Crystal & Case & Theory & Remark & Result \\
\hline
amorphous oxide with a metal composition of In:Ga:Zn = 4:2:3 & O atom (bonded to 4 In; to 3 In without the defect; 3.90 Å from the defect) at an O vacancy with one H 2.2 Å away (charge -1; as H on metal; the missing O was bonded to 2 In and 2 Ga; the metals nearest to the vacant site are In at 1.5 Å, Zn at 1.7 Å, In at 2.3 Å, Ga at 2.8 Å and Ga at 3.7 Å) & r2SCAN meta-GGA & such values missed their lab check; a learned potential made the glass; metals trap two of the electrons, and in HSE06 such forms are almost never as stable as charge +1; the sign means little, as η is near 1 & ¹⁷O QCC (C_Q) -2.61 MHz; quadrupolar asymmetry parameter ηQ 0.98 \\
amorphous InZnO_x (In/Zn = 5/1) & O atom (bonded to 4 In; 2.78 Å from the defect) at an O vacancy (charge 0; the missing O was bonded to 3 In and 1 Zn; nearest metals In at 2.0 Å, In at 2.2 Å, In at 2.5 Å, Zn at 3.3 Å and In at 3.5 Å) & HSE06 on r2SCAN geometries & such values missed their lab check; a learned potential made the glass; it may ionize in a larger cell & ¹⁷O QCC (C_Q) -2.95 MHz \\
amorphous GaZnO_x (Ga/Zn = 1/2) & O atom (bonded to 4 Zn at 1.96 to 2.03 Å), melt-quench model no. 7, without defects & r2SCAN with semicore states & such values missed their lab check; a learned potential made the glass & ¹⁷O QCC (C_Q) 5.21 MHz \\
amorphous In-Ga oxide (In:Ga = 1:5) & O atom (bonded to 3 Ga; 2.65 Å from the defect) at interstitial H (charge -1; as a hydroxyl; nearest metals Ga at 2.5 Å, Ga at 2.5 Å, Ga at 2.6 Å, Ga at 2.6 Å and Ga at 3.0 Å) & HSE06 on r2SCAN geometries & such values missed their lab check; a learned potential made the glass; metals trap two of the electrons, and in HSE06 such forms are almost never as stable as charge +1 & ¹⁷O QCC (C_Q) 5.71 MHz \\
amorphous GaZnO_x (Ga/Zn = 5/1) & O atom (bonded to 3 Ga; 3.70 Å from the defect) at an O vacancy with one H 3.9 Å away (charge +1; as H on metal; the missing O was bonded to 3 Ga; the metals nearest to the vacant site are Ga at 1.8 Å, Ga at 2.1 Å, Ga at 2.4 Å, Ga at 2.9 Å and Ga at 3.2 Å) & r2SCAN meta-GGA & such values missed their lab check; a learned potential made the glass & ¹⁷O QCC (C_Q) 6.33 MHz; quadrupolar asymmetry parameter ηQ 0.06 \\
amorphous InGaO_x (In/Ga = 1/2) & O atom (bonded to 1 In and 2 Ga; 3.10 Å from the defect) at an O vacancy (charge 0; the missing O was bonded to 1 In and 2 Ga; nearest metals In at 1.7 Å, Ga at 1.8 Å, Ga at 2.8 Å, Ga at 3.1 Å and In at 3.3 Å) & LAK on r2SCAN geometries & such values missed their lab check; a learned potential made the glass; includes a lasting rearrangement of the glass & ¹⁷O QCC (C_Q) 4.14 MHz \\
amorphous Ga-Zn oxide (Ga:Zn = 2:1) & O atom (bonded to 3 Ga and 1 Zn at 1.85 to 2.34 Å), defect-free, quenched sample 5 & r2SCAN with semicore states & such values missed their lab check; a learned potential made the glass & ¹⁷O QCC (C_Q) 3.28 MHz \\
amorphous In-Ga oxide (In:Ga = 1:1) & O atom (bonded to 1 In and 2 Ga; 2.86 Å from the defect) at an O vacancy holding one H (charge +1; as H on metal; the missing O was bonded to 3 In and 1 Ga; nearest metals Ga at 1.9 Å, In at 2.3 Å, In at 2.6 Å, In at 2.7 Å and Ga at 3.6 Å) & LAK on r2SCAN geometries & such values missed their lab check; a learned potential made the glass & ¹⁷O QCC (C_Q) 4.79 MHz \\
underdense amorphous InGaZnO4 of density 5.24 g/cm³ & O atom (bonded to 1 In, 1 Ga and 1 Zn; 2.90 Å from the defect) at an O vacancy with one H 2.8 Å away (charge -1; as H on metal; the missing O was bonded to 2 Ga and 2 Zn; the metals nearest to the vacant site are Ga at 1.5 Å, Ga at 1.6 Å, Zn at 2.5 Å, Zn at 2.8 Å and Ga at 3.6 Å) & HSE06 on r2SCAN geometries & such values missed their lab check; a learned potential made the glass; metals trap two of the electrons, and in HSE06 such forms are almost never as stable as charge +1 & ¹⁷O QCC (C_Q) 4.23 MHz \\
amorphous oxide with a metal composition of In:Ga:Zn = 2:3:1 & O atom (bonded to 4 In; to 3 In without the defect; 3.36 Å from the defect) at an O vacancy (charge 0; the missing O was bonded to 2 In, 1 Ga and 1 Zn; nearest metals In at 1.9 Å, Ga at 2.2 Å, Zn at 2.4 Å, In at 2.8 Å and Ga at 3.5 Å) & r2SCAN meta-GGA & such values missed their lab check; a learned potential made the glass & ¹⁷O QCC (C_Q) 2.19 MHz; quadrupolar asymmetry parameter ηQ 0.81 \\
amorphous In-Ga oxide (In:Ga = 3:1) & O atom (neighbours Ga at 1.85 Å (which has 5 O), In at 2.05 Å (5 O), In at 2.12 Å (5 O); 2.39 Å from the defect) at an O vacancy (charge +2; the missing O was bonded to 3 In and 1 Ga; nearest metals In at 2.2 Å, Ga at 2.2 Å, In at 2.3 Å, In at 2.5 Å and In at 3.3 Å) & r2SCAN meta-GGA & such values missed their lab check; a learned potential made the glass; the structure isn't a minimum in HSE06 & ¹⁷O QCC (C_Q) 4.42 MHz; quadrupolar asymmetry parameter ηQ 0.23 \\
amorphous InGaO_x (In/Ga = 2/1) & O atom (bonded to 1 In and 2 Ga; 2.76 Å from the defect) at an O vacancy (charge +2; the missing O was bonded to 1 In and 2 Ga; nearest metals Ga at 2.1 Å, Ga at 2.2 Å, In at 2.3 Å, Ga at 3.2 Å and In at 3.5 Å) & r2SCAN meta-GGA & such values missed their lab check; a learned potential made the glass & ¹⁷O QCC (C_Q) 6.18 MHz; quadrupolar asymmetry parameter ηQ 0.31 \\
amorphous oxide with a metal composition of In:Ga:Zn = 3:1:1 & O atom (bonded to 3 In; 3.98 Å from the defect) at an O vacancy (charge 0; the missing O was bonded to 2 In and 2 Zn; nearest metals Zn at 1.5 Å, In at 1.9 Å, In at 2.3 Å, Zn at 2.3 Å and Zn at 3.5 Å) & LAK on r2SCAN geometries & such values missed their lab check; a learned potential made the glass; it may ionize in a larger cell & ¹⁷O QCC (C_Q) 5.07 MHz \\
amorphous InZnO_x (In/Zn = 1/5) & O atom (bonded to 1 In and 2 Zn; 2.16 Å from the defect) at an O vacancy (charge +2; the missing O was bonded to 1 In and 3 Zn; nearest metals Zn at 2.0 Å, Zn at 2.2 Å, Zn at 2.5 Å, In at 2.6 Å and In at 3.3 Å) & r2SCAN meta-GGA & such values missed their lab check; a learned potential made the glass & ¹⁷O QCC (C_Q) 5.35 MHz; quadrupolar asymmetry parameter ηQ 0.25 \\
amorphous Ga-Zn oxide (Ga:Zn = 1:1) & O atom (bonded to 3 Ga; 3.52 Å from the defect) at interstitial H (charge -1; as a hydroxyl; nearest metals Ga at 2.4 Å, Zn at 2.5 Å, Zn at 2.5 Å, Ga at 2.8 Å and Ga at 3.0 Å) & HSE06 on r2SCAN geometries & such values missed their lab check; a learned potential made the glass; metals trap two of the electrons & ¹⁷O QCC (C_Q) 6.16 MHz \\
amorphous oxide with a metal composition of In:Ga:Zn = 2:1:3 & O atom (bonded to 3 In and 1 Ga; 3.14 Å from the defect) at an O vacancy (charge 0; the missing O was bonded to 1 Ga and 3 Zn; nearest metals Ga at 1.6 Å, Zn at 1.7 Å, Zn at 1.9 Å, Zn at 2.4 Å and Zn at 3.4 Å) & r2SCAN meta-GGA & such values missed their lab check; a learned potential made the glass & ¹⁷O QCC (C_Q) 2.39 MHz; quadrupolar asymmetry parameter ηQ 0.78 \\